Simulation summary

Q: What does rev-vdW-DF2//r²SCAN+rVV10 give for the reaction SiF4(g) → SiF3* + F* (dissociative adsorption; SiF3 goes to the C atom and F to the Si atom) at an atom of a step's edge and a top atom bonded to it (bare Si and bare C) on otherwise hydrogen-terminated 4H-SiC(000$\bar{1}$) surface with steps one bilayer high (slab model with a 2.62 nm² lateral cell) (remark: not checked against measurements)?
A: The reaction energy (from the separated reactants to the product) is -3.29 eV.

Task: estimate the LAK on r²SCAN geometries result for a Ga atom (bonded to 4 O; 3.70 Å from the defect) at an O vacancy holding two H (charge 0; as two H on metals; the missing O was bonded to 1 In, 1 Ga and 1 Zn; nearest metals Ga at 2.0 Å, Zn at 2.2 Å, In at 2.2 Å, Ga at 3.0 Å and Zn at 3.7 Å) in amorphous InGaZnO4 of low density (4.75 g/cm³) (remark: such values missed their lab check; a learned potential made the glass).
Answer: quadrupole coupling C_Q of ⁷¹Ga -12.3 MHz

Q: What does ωB97X-D3(BJ) give for gaseous MoCl5(NMe3)⁺ (triplet, in loosely held pieces, cation of: pentachloro(trimethylamine)molybdenum)?
A: The zero-point energy is 3.477 eV.

Q: What does rev-vdW-DF2 give for a 4-atom Al cluster on a free monolayer of MoS2, with one top S in 16 missing (lowest form found, unreacted with the surface) (remark: the same calculation in r2SCAN+rVV10 missed its lab check)?
A: The energy per atom relative to the bulk metal is 0.57 eV and the binding energy per atom against free atoms (positive if bound) is 2.77 eV.

Task: estimate the RPBE//rev-vdW-DF2 result for the reaction Mo(NH)F2* → MoNF2* + H* on Mo/N-terminated β-Mo2N(001) (remark: the barrier may be too low, as DFT didn't follow the whole path).
Answer: activation barrier from the adsorbed reactant 1.25 eV

Task: estimate the hybrid DFT (HSE06) result for a substitutional titanium impurity at the magnesium site in MgZn$_7$Se$_8$ [F$\bar{4}$3m, cubic] (atomically ordered alloy) (remark: this method missed its lab check on levels).
Answer: emission width at 300 K (hole capture at charge 0) 0.29 eV

Q: What does rev-vdW-DF2 give for S in place of one Si atom 0.6 Å below the Co/Si-terminated CoSi(100) surface (S relaxes off the site) (remark: this method missed its lab check on pure metals)?
A: The segregation energy (from the like site 4.4 Å deep, negative if this site is favored) is -1.47 eV.

Task: estimate the harmonic transition-state theory on optB88-vdW//rev-vdW-DF2 result for TiHBr$_3$_ad → TiBr$_3$_ad + H_ad on Al-terminated γ-TiAl (110) (remark: the same calculation in rev-vdW-DF2 missed its lab check on barriers).
Answer: log10 of the forward rate constant in s⁻¹ (200 °C) 8.4, log10 of the forward rate constant in s⁻¹ (300 °C) 9.2, log10 of the forward rate constant in s⁻¹ (400 °C) 9.8 and log10 of the backward rate constant in s⁻¹ (300 °C, per site at unit coverages) 8.5

Task: estimate the r²SCAN + SOC + Boltzmann transport with a constant mean free path result for LaNiSn$_2$ [Cmcm, orthorhombic] (crystal structure from r2SCAN, cell edges a, c, b in order of increasing length) (remark: the same calculation in r2SCAN missed its lab check).
Answer: apparent carrier density from the size of the mean Hall coefficient at 295 K 1.95 ×10²² cm⁻³ and Hall mobility at 295 K per nm of mean free path 1.75 cm²/(V s)

Q: What does rev-vdW-DF2 give for an adlayer of Cp on Ru(10$\bar{1}$5) (slab area 1.35 × 10⁻¹⁴ cm² per cell)?
A: The work function (0.7 per nm²) is 4.39 eV, the mean Bader charge per adsorbate (0.7 per nm²) is -0.35 e, the work function (1.5 per nm²) is 4.07 eV, the mean Bader charge per adsorbate (1.5 per nm²) is -0.34 e, the work function (2.2 per nm²) is 3.90 eV and the mean Bader charge per adsorbate (2.2 per nm²) is -0.39 e.

Task: estimate the HSE06 on r²SCAN+rVV10 geometries result for Sn in place of Al at the 180° domain wall on (10-10) in wurtzite AlN (the zigzag inversion boundary IDB*, charge +1, one defect per 93 Å² of wall) (remark: not checked against measurements; uncorrected for its images' field, which can attract the wall).
Answer: binding energy to the wall (positive if they attract) 0.014 eV and size of its energy difference between the two domains 0.000 eV

Task: estimate the r²SCAN+rVV10 result for bis(1-dimethylamino-2-propoxo)nickel adsorbed on α-cristobalite SiO2(101) with 4.9 single silanols per nm² (molecular adsorption, coverage 0.61 nm⁻²).
Answer: deformation energy of the surface 0.58 eV, deformation energy of the adsorbate 0.12 eV, interaction energy of the deformed adsorbate and surface -2.49 eV and nonlocal dispersion term of the adsorption energy -0.60 eV

Q: What does r²SCAN molecular dynamics give for one impact of a neutral 5 eV O atom on clean monoclinic HfO$_2$($\bar{1}$11) surface (incident along the normal, aimed at a point 0.1 Å from the highest Hf atom, on a line that passes 1.69 Å from O at the top and 0.10 Å from Hf 0.9 Å below the top, slab at 0 K, depths below the host's highest atom, negative above it) (remark: the total energy wasn't well conserved; one trajectory, not a mean)?
A: The gain in potential energy (at 55 fs) is 0.99 eV, the gain in potential energy (at 66.8 fs) is 2.18 eV, the gain in potential energy (at 80 fs) is 1.22 eV, the gain in potential energy (at 93 fs) is 2.04 eV, the gain in potential energy (at 135.8 fs) is 2.08 eV and the gain in potential energy (at 176.5 fs) is 1.34 eV.

Q: What does harmonic transition-state theory on r²SCAN+rVV10//rev-vdW-DF2 give for SiC(a) → C(a) + Si(a) over the Al/Ir-terminated IrAl(110) facet (remark: the same calculation in rev-vdW-DF2 missed its lab check on barriers)?
A: The log10 of the forward rate constant in s⁻¹ (200 °C) is 7.9, the log10 of the forward rate constant in s⁻¹ (300 °C) is 8.8, the log10 of the forward rate constant in s⁻¹ (400 °C) is 9.4 and the log10 of the backward rate constant in s⁻¹ (300 °C, per site at unit coverages) is 5.5.

Task: estimate the DFT (PBEsol) result for Ruddlesden-Popper Sr2ZrO4 (stress-free, space group P42/ncm) (remark: not checked against measurements).
Answer: lowest zone-center optical phonon (28-atom cell, no LO-TO splitting) 33 cm-1 and highest zone-center optical phonon (28-atom cell, no LO-TO splitting) 782 cm-1

Task: estimate the r²SCAN+rVV10 result for an inhibitor layer of butanethiol (bound by BuSH + OH* → C4H9S* + H2O) on model native oxide of Cu: Cu$_2$O(100), bridging OH coverage 5.6 per nm² (1.43 nm² slab cell, inhibitor loading 0.7 molecules/nm²).
Answer: highest occupied level of the slab (relative to vacuum) -4.11 eV and lowest unoccupied level of the slab (relative to vacuum) -2.94 eV

Task: estimate the r²SCAN molecular dynamics result for one impact of a neutral 6.8 eV Xe atom on bare Pt(111) surface (incidence angle 30° from the surface normal, impact parameters 1.24 and 1.32 Å to two top-layer Pt atoms, slab at 0 K, depth measured from the topmost host atom, positive inward) (remark: one trajectory, not a mean).
Answer: kinetic energy of the projectile (at 122.3 fs) 2.84 eV, kinetic energy of the projectile (at 152.3 fs) 3.22 eV, kinetic energy of the projectile (at 210.4 fs) 3.51 eV, kinetic energy of the projectile (at 239.1 fs) 3.49 eV, kinetic energy of the projectile (at 267.8 fs) 3.47 eV and kinetic energy of the projectile (at 325.5 fs) 3.42 eV

Task: estimate the hybrid DFT (HSE06) result for monoclinic Hf$_{0.5}$Zr$_{0.5}$O$_2$ of space group P21/c doped with Al (12.5% of cation sites) and Si (6.25% of cation sites), compensated by vacancies on 3.12% of O sites (relaxed lattice parameters and positions (zero stress), one Hf$_{13}$Zr$_{13}$Al$_4$Si$_2$O$_{62}$ SQS, no configurational averaging) (remark: not checked against measurements).
Answer: mean optical permittivity 4.08

Task: estimate the scalar-relativistic ωB97M-V result for a free pair of neutral phosphorus and scandium atoms (energies in the center-of-mass system, collision at zero impact parameter, lowest state found) (remark: not checked against measurements).
Answer: distance of closest approach (at 1 eV) 1.714 Å, distance of closest approach (at 3 eV) 1.631 Å, distance of closest approach (at 10 eV) 1.440 Å, distance of closest approach (at 30 eV) 1.199 Å, distance of closest approach (at 100 eV) 0.940 Å and distance of closest approach (at 300 eV) 0.688 Å

Task: estimate the scalar-relativistic MP2 result for a free pair of neutral nitrogen and krypton atoms (most stable electronic state found within the spin-unrestricted approach) (remark: unlike r2SCAN's).
Answer: net number of unpaired spins (0.3 Å apart) 3

Q: What does r²SCAN+rVV10//rev-vdW-DF2 give for Pt(CH$_3$)$_2$(CO)$_2$ adsorbed on Si-terminated PtSi(011) (axes b < a < c) (remark: the same calculation in rev-vdW-DF2 missed its lab check)?
A: The adsorption energy (negative if bound) is -1.64 eV and the formation energy (against Pt(s), CH4(g), H2O(g) and H2(g)) is 5.37 eV.

Q: What does rev-vdW-DF2 give for a single Pt adatom on Si(100)-(2×1):H (1 H per Si dimer atom) (not restricted to non-reactive adsorption) (remark: the same calculation in r2SCAN+rVV10 missed its lab check; it reacts with the surface, and a lower structure may well be missing; the program warned about an electronic state)?
A: The binding energy against the free atom (positive if bound) is 4.99 eV.

Q: What does DFT (PBEsol) give for the Σ5 (310)[001] symmetric tilt grain boundary in bcc Mo (remark: not checked against measurements)?
A: The work of separation is 5.16 J/m².

Q: What does B2GP-PLYP-D3(BJ)//ωB97X-D3(BJ) give for gas-phase dissociative attachment (e + Ir(SiH$_3$)(CO)$_2$ → SiH$_3$ + Ir(CO)$_2$⁻) (remark: not checked against measurements)?
A: The thermochemical threshold energy at 0 K is 0.65 eV.

Q: What does B3LYP-D4/C-PCM give for the first transition state in the aqueous cleavage of the B-O bond of B(OH)2-OSi(OH)3 (a cluster model of borosilicate glass) by HF with H3PO4 (3 further explicit waters, etchant at 1 mol/L, its parts already together, associative path; at this point: B-F forms)?
A: The B-O distance (bond to the leaving group) is 1.389 Å, the magnitude of the imaginary frequency is 246 cm-1, the B-F distance (forming bond) is 1.945 Å and the angle between the forming bond and the bond to the leaving group is 97 degrees.

Task: estimate the r²SCAN-D4//ωB97X-D3(BJ) result for the gas-phase protolysis RhH(CO)4 + HCl → RhCl(CO)4 + H2 (remark: the same calculation in ωB97M-V missed its lab check on transition metals' reaction enthalpies).
Answer: reaction enthalpy at 298 K 8.1 kJ/mol

Task: estimate the HSE06 ΔSCF on r²SCAN geometries result for an O atom (neighbours Ga at 1.76 Å (which has 3 O), In at 2.08 Å (5 O), Zn at 2.11 Å (4 O); 3.23 Å from the defect) at an O vacancy (charge +2; the missing O was bonded to 2 Ga and 2 Zn; nearest metals Zn at 2.4 Å, Ga at 2.4 Å, Zn at 2.5 Å, Ga at 3.0 Å and Zn at 3.1 Å) in amorphous In-Ga-Zn oxide (In:Ga:Zn = 1:3:6) (remark: not checked against measurements; a learned potential made the glass; without the cell's charged background, about 0.2 eV higher per unit of positive charge).
Answer: core-level O 1s binding-energy shift (relative to its element's mean in the defect-free film) 0.40 eV

Task: estimate the r²SCAN-D4/SMD//B3LYP-D4 result for the aqueous cleavage of the Si-N bond of Si(NH2)3-NH2 (a cluster model of silicon nitride) by F⁻ with NH4⁺ (3 further explicit waters, etchant at 1 mol/L, its parts already together, associative path) (remark: this method missed its lab check; ωB97M-V's Si-N barriers are far below those from measured etch rates).
Answer: Gibbs energy barrier at 25 °C (largest rise from the reactants or any minimum reached first) 37.0 kJ/mol and log10 of the Eyring rate per bond in s⁻¹ (25 °C, 1 mol/L of preassociated etchant) 6.3

Task: estimate the r²SCAN+rVV10 result for CHF$_3$ on the TiN(111) surface with a full monolayer of O substituting for the next N layer (molecular adsorption, coverage 1.08 nm⁻²) (remark: an idealized termination).
Answer: deformation energy of the surface 0.00 eV, deformation energy of the adsorbate 0.00 eV, interaction energy of the deformed adsorbate and surface -0.23 eV, nonlocal dispersion term of the adsorption energy -0.16 eV, zero-point energy change on adsorption 0.01 eV and highest harmonic wavenumber of the adsorbate 3107 cm-1

Q: What does r²SCAN-D4//ωB97X-D3(BJ) give for gas-phase dissociative attachment (e + Zr(CF$_3$)Cl$_3$ → CF$_3$ + ZrCl$_3$⁻) (remark: not checked against measurements; a ground state's spin is unsure)?
A: The thermochemical threshold energy at 0 K is 1.38 eV.

Q: What does PBEsol ΔSCF on HSE06 geometries give for an O atom (bonded to 2 Si at 1.58 to 1.60 Å with an angle of 134°; 0.3 Å into the amorphous Al2O3 from the SiO2/Al2O3 interface nearest the channel's upper face) in a stack of Si(001)/SiO$_2$/Al$_2$O$_3$ stack (remark: atoms' shifts narrowly missed their lab check; one small model of the interface; includes this model's interface dipole)?
A: The core-level O 1s binding-energy shift (relative to the mean line inside the amorphous SiO2 on the channel's upper face) is 0.63 eV, the initial-state part of the O 1s shift (relative to the mean line inside the amorphous SiO2 on the channel's upper face) is 0.41 eV and the final-state (screening) part of the O 1s shift (relative to the mean line inside the amorphous SiO2 on the channel's upper face) is 0.22 eV.

Task: estimate the B2GP-PLYP-D3(BJ)//ωB97X-D3(BJ) result for the gas-phase dissociative electron attachment e⁻ + MoOClI → MoOCl⁻ + I (remark: not checked against measurements; a ground state's spin is unsure).
Answer: thermochemical threshold energy at 0 K 1.78 eV